Simulation summary

Formula  Symmetry  Theory  Volume [Å³ per atom]
Hf2S  P63/mmc  r2SCAN meta-GGA  19
Sb2Ga2O4SeS  I4mm  r2SCAN meta-GGA  16